DFT results

Fe2Co (space group Cmmm); DFT-LDA; ΔEf: 0.03 eV per atom
ordered Mg0.25Zn0.75Se0.5Te0.5 (space group P3m1), (0001) in-plane biaxial strain of -3.6%, no out-of-plane cell relaxation; GGA-PBEsol; E_strained − E_unstrained: 26.65 meV/atom; half-trace of the in-plane stress tensor (compression negative): -4.894 GPa
CsTiO6Cl (space group P312); GGA-PBEsol (remark: without LO-TO splitting); ω_max(Γ): 741 cm-1
TiClI3 (space group P63mc), at 1.5 GPa; optB88-vdW; V/N: 36.0 Å³ per atom